Calculated properties

formula & symmetry & system & theory & remark & result \\
\hline
interstitial B at the (211) twin boundary in θ-CuAl2 & - & 2.71 solute atoms/nm² & r2SCAN + Landauer transport & this method missed its lab check on pure metals' clean boundaries; may include another fault beside the boundary; the solute changed the boundary's structure; may not be converged & specific resistance added to the clean boundary's 0.194 fΩ m²; specific resistance 1.11 fΩ m²; mean electron reflection probability 51.3 %; Landauer conductance per area 0.4631 ×10¹⁵ S/m² \\
S_Rh in Rh(111) (site depth 2.2 Å) & - & - & r2SCAN+rVV10 on rescaled rev-vdW-DF2 geometries & the same calculation in rev-vdW-DF2 missed its lab check on pure metals; the slab may have a lower magnetic state & substitution energy (S taken from gaseous H2S minus H2, Rh returned to solid Rh) 0.82 eV; segregation energy (from the like site 4.3 Å deep, negative if this site is favored) -0.36 eV \\
the aqueous cleavage of the Si-O bond of Si(OSiH3)(OH)2-OSiH3 (a cluster model of SiO2) by HF & - & 1 further explicit water, etchant at 1 mol/L, associative path & r2SCAN-D4/SMD//B3LYP-D4 & this method missed its lab check & Gibbs energy of the reactant complex relative to the separated reactants (25 °C) 15.3 kJ/mol; Gibbs energy of the first transition state relative to the separated reactants (Si-F forms and 2 H transfers, 25 °C) 70.0 kJ/mol; Gibbs energy of the first intermediate relative to the separated reactants (adduct, 25 °C) 21.5 kJ/mol; Gibbs energy of the second transition state relative to the separated reactants (2 H transfers, 25 °C) 57.9 kJ/mol; Gibbs energy of the second intermediate relative to the separated reactants (adduct, 25 °C) 38.2 kJ/mol; Gibbs energy of the product complex relative to the separated reactants (25 °C) 7.4 kJ/mol \\
(0001) surface of wurtzite CoO bearing 5.7 bridging OH groups per square nanometre, representing cobalt native oxide & - & reaction MoCl5 → MoCl4* + Cl* at a full inhibitor layer of acetylacetone (enol) (bound by Hacac + OH* → C5H7O2* + H2O; 2.8 per nm²), less one molecule per cell,, 1.40 nm² periodic slab, gas held at 10 Pa & transition-state theory on r2SCAN+rVV10 & not checked against measurements; a product has no bond to the surface, and might desorb; a surface atom is drawn up, over an unknown barrier; the product can fall back, so it assumes a further step that takes 1 s; with estimated vibrations & log10 of the net rate per site in s⁻¹, ignoring competing reactions (250 °C) -10.2; log10 of the net rate per site in s⁻¹, ignoring competing reactions (400 °C) -7.8; log10 of the net rate per site in s⁻¹, ignoring competing reactions (550 °C) -6.3 \\
AlN(0001) with 0.75 ML NH₂ and 0.25 ML NH₃ together capping every top Al atom & - & intact adsorbed BCl3, adsorption density 1.00 nm⁻² & r2SCAN on r2SCAN+rVV10 geometries & the slab has an unscreened polarization field & shift of the vacuum level by the adsorbate (relative to the adsorbate-free surface) 1.77 eV \\
the gas-phase reaction Ru(dmpd)2 → Ru(CH3C(CH2)CHC(CH2)CH2) + CH3C(CH2)CH2C(CH2)CH3 & - & dmpd: 2,4-dimethylpentadienyl & RPBE//PBE0-D3(BJ) & not checked against measurements & reaction enthalpy at 298 K 301.4 kJ/mol \\
bimolecular gas-phase abstraction step SiH₃ + GeCl₄ → SiH₃Cl + GeCl₃ & - & - & transition-state theory with Eckart tunneling on PW6B95-D3(BJ)//ωB97X-D3(BJ) & - & log10 of the rate constant in cm³ molecule⁻¹ s⁻¹ (100 °C, high-pressure limit) -13.6; log10 of the rate constant in cm³ molecule⁻¹ s⁻¹ (200 °C, high-pressure limit) -13.3; log10 of the rate constant in cm³ molecule⁻¹ s⁻¹ (300 °C, high-pressure limit) -13.0; log10 of the rate constant in cm³ molecule⁻¹ s⁻¹ (400 °C, high-pressure limit) -12.9 \\
diamond cubic Si & Fd-3m & interstitial Y, net spin 0 μB at charge +3 and 1 μB at charge +2 & HSE & such values missed their lab check & relaxation energy (charge +3, from the geometry of charge +2) 0.07 eV; Huang Rhys factor (charge +3, from the geometry of charge +2) 2.3; effective phonon energy (charge +3, along the +3/+2 configuration coordinate) 30 meV; relaxation energy (charge +2, from the geometry of charge +3) 0.06 eV; Huang Rhys factor (charge +2, from the geometry of charge +3) 2.2; effective phonon energy (charge +2, along the +3/+2 configuration coordinate) 30 meV \\
amorphous 10:1:1 indium-gallium-zinc oxide & - & O atom (bonded to 2 In and 1 Ga; 3.64 Å from the defect) at an O vacancy holding one H (charge +1; as H on metal; the missing O was bonded to 4 In; nearest metals In at 2.0 Å, In at 2.3 Å, In at 2.6 Å, In at 2.7 Å and Ga at 3.4 Å) & r²SCAN & not checked against measurements; a learned potential made the glass; without the cell's charged background, about 0.2 eV higher per unit of positive charge; with the core hole its sign may differ & initial-state O 1s binding-energy shift (relative to its element's mean in the defect-free film) -0.01 eV; initial-state O 1s binding-energy shift (relative to the same atom without the defect) 0.01 eV \\
the first transition state in the aqueous cleavage of the Si-O bond of Si(OH)2-O in the ring Si(OH)2O(SiH2O) (a cluster model of strained SiO2) by OH⁻ & - & 3 further explicit waters, etchant at 1 mol/L, associative path; at this point: Si-O forms & B3LYP-D4/C-PCM & - & Si-O distance (bond to the leaving group) 1.784 Å; magnitude of the imaginary frequency 106 cm-1; Si-O distance (forming bond) 2.267 Å; angle between the forming bond and the bond to the leaving group 164 degrees \\
V_O–F complex near the a-Al₂O₃/a-In₃GaZn₂O₈ interface & - & 0.4 Å into the a-In₃GaZn₂O₈ from interface 1 & HISS & one site in one model; shallow levels aren't counted & stable charge across the gap of amorphous In3GaZn2O8 1 e \\
silicon-rich hydrogenated amorphous silicon nitride (SiN:H) with 13% H (modelled as Si52N56H16) & - & reaction Si-Si + HF → Si-F + H-Si of one molecule with one Si-Si bond, mean over 3 typical bonds & rev-vdW-DF2 on r2SCAN+rVV10 geometries & barely checked against measurements; the glass is a bond-switching model; probably about 0.2 eV too low, to judge by coupled cluster on molecules; many such bonds gave no path & transition-state energy (relative to the free gas and the empty glass) 1.49 eV; activation barrier (from the molecule's lowest state beside the bond) 1.72 eV \\
*C₂H₂ + *O → *CHC + *OH on Pt(111) & - & - & rev-vdW-DF2 & - & C-H distance in the transition state (breaking bond) 1.37 Å; H-O distance in the transition state (forming bond) 1.25 Å; magnitude of the transition state's imaginary frequency (rigid slab) 1437 cm-1; net Bader charge on the adsorbate in the transition state -0.67 e; zero-point correction to the forward barrier -0.15 eV \\
freestanding (111)-oriented Hf₀.₅Zr₀.₅O₂ thin film 3 cation layers thick, cut from the ferroelectric orthorhombic Pca2_1 phase & - & spontaneous polarization along c, Hf and Zr on alternating atomic planes, 1 F⁻ per 45 Å² added at the positive surface with an equal number of O exchanged for F at the negative one & r2SCAN+rVV10 & not checked against measurements; the k-mesh can miss a band edge & ionisation energy (polarization's positive face) 7.39 eV; ionisation energy (polarization's negative face) 7.01 eV; electron affinity (polarization's positive face) 3.09 eV; electron affinity (polarization's negative face) 2.71 eV; calculated band gap (counting any surface states) 4.3 eV \\
dissociation of adsorbed Si₂H₆ into adsorbed SiH₃SiH₂ and H on O-precovered Mo(110) (10.7 O atoms per nm²) & - & periodic surface cell of 1.12 square nanometres & rev-vdW-DF2 & the layer has a lower arrangement that the search missed; the barrier may be too low, as DFT didn't follow the whole path & Si-H distance in the transition state (breaking bond) 1.99 Å; magnitude of the transition state's imaginary frequency (rigid slab) 178 cm-1; net Bader charge on the adsorbate in the transition state -0.18 e; zero-point correction to the forward barrier -0.06 eV \\
nitrogen adatom on a free-standing trigonal-prismatic (2H) MoS₂ monolayer & - & - & dielectric-dependent range-separated hybrid r2SCAN & the same atoms are lower as another defect; such values missed their lab check & transition level above valence band (+1/0) 0.55 eV; transition level below conduction band (+1/0) 2.21 eV; transition level relative to the vacuum level (+1/0) -6.11 eV; transition level above valence band (0/-1) 1.79 eV; transition level below conduction band (0/-1) 0.96 eV; transition level relative to the vacuum level (0/-1) -4.87 eV \\